Simulation summary

a Ga dangling bond (backed by two As and one O) with Si in place of the Ga near the interface of Al2O3 on Ga-terminated GaAs(001), 0.7 Å into the GaAs from interface 1, the upper cation-terminated (001) face of GaAs against Al2O3; DFT-HSE06 (remark: one site in one model); total spin magnetic moment (q = +1) 1 Bohr magnetons; nearest-neighbour distance of the Si atom (Si–O), q = +1 1.678 Å; Q(Si) from IAO analysis, charge state +1 0.67 e; Hirshfeld spin on the main spin-bearing atom, Si, q = +1 0.51 Bohr magnetons
interstitial F in the subsurface of Co/Si-terminated CoSi(100), 1.3 F atoms/nm², most stable site 2.15 to 4.3 Å deep; RPBE on rescaled rev-vdW-DF2 geometries (remark: the same calculation in rev-vdW-DF2 missed its lab check on pure metals; the clean slab may be magnetic); absorption energy E_abs of F referenced to HF(g) − 1/2 H2(g) (negative when exothermic) 4.93 eV
NbN [P-6m2], Cd migration by the vacancy mechanism, on Nb's site, paired with a vacancy of Nb; DFT-r2SCAN (remark: not checked against measurements; activation energies built on it missed their lab check); activation energy for migration within the (001) plane 3.18 eV; upper-bound activation energy for migration in three dimensions 3.75 eV; highest saddle-point energy for solute jumps, relative to the most stable solute–vacancy pair 1.31 eV
wurtzite BeO [P63mc], vacancy of O next to interstitial H, charge -1, Cs symmetry, local vibrational mode: the highest of 3; PBEsol at r2SCAN's lattice; harmonic frequency 2306 cm⁻¹
gaseous Rh(Me-amd)(C2H4)2, name: (N,N'-dimethylacetamidinato)bis(ethylene)rhodium; G0W0@ωB97X-D3(BJ)//ωB97X-D3(BJ) (remark: not checked against measurements); EB of occupied level 19 (numbered from the HOMO, degenerate levels grouped) 16.1 eV; EB of occupied level 20 (numbered from the HOMO, degenerate levels grouped) 16.1 eV; EB of occupied level 21 (numbered from the HOMO, degenerate levels grouped) 16.2 eV; EB of occupied level 22 (numbered from the HOMO, degenerate levels grouped) 17.2 eV; EB of occupied level 23 (numbered from the HOMO, degenerate levels grouped) 18.8 eV; EB of occupied level 24 (numbered from the HOMO, degenerate levels grouped) 19.2 eV
AlH(CH3)2* → AlH(CH3)* + CH3* on I-precovered, Al-terminated Al3Ta(110) (5.7 I/nm²), 1.4 nm² cell; r2SCAN+rVV10//rev-vdW-DF2 (remark: this method puts whole depositions too far uphill; an adsorbed state may be short-lived; the layer rearranges into a higher form than its reference, and a lower one may exist); energy of reaction with all species adsorbed separately 0.27 eV
the gas-phase protolysis RhCl(CO)2 + CH3SH → Rh(CH3S)(CO)2 + HCl; ωB97X-D3(BJ); r(Rh–Cl) of the reacting bond in the first reactant 2.24 Å; Mayer bond order of the reacting Rh-Cl bond in the first reactant 0.84; Hirshfeld stockholder charge of the first reactant's rhodium atom 0.27 e; length of the reacting H–S bond in the second reactant 1.34 Å; Mayer bond order of the reacting H-S bond in the second reactant 0.98
ζ-Nb2O5, Re dopant on a Nb site; DD-RSH-CAM (remark: a charge may not be stable); zero-phonon line for hole capture in charge state +1 2.96 eV; relaxation energy for hole capture in charge state +1 1.23 eV; average phonon energy for hole capture in charge state +1 83 meV; lower limit on the Huang–Rhys factor for hole capture by a center of charge +1 14.8; classical nonradiative hole-trapping barrier (defect charge +1 before capture) 0.60 eV; emission peak energy for radiative hole capture in charge state +1 1.73 eV